Simulation summary

We ran r2SCAN+rVV10 on the band of the O-H stretch of OH bonded to Hf (the 3rd highest in wavenumber of 3 such; one mode per cell) at the reacting site after the step O-Hf(NEtMe)(OH)2* + H2O → O-Hf(OH)3* + HNEtMe (earlier: Hf(NEtMe)4 binds at O-H and loses NEtMe as HNEtMe, then H2O replaces the grafted group's NEtMe with OH, releasing HNEtMe (twice)) on OH-terminated α-cristobalite SiO2(101) with 4.9 single Si-OH groups per nm² (1.6 nm² cell) (remark: such values missed their lab check in r2SCAN+rVV10; the product may have lower forms) and found that its ω_harm is 3807 cm⁻¹, its band position with Morse anharmonic correction is 3623 cm⁻¹ and its harmonic wavenumber ν̃ of the deuterated analogue (D instead of H) is 2771 cm⁻¹.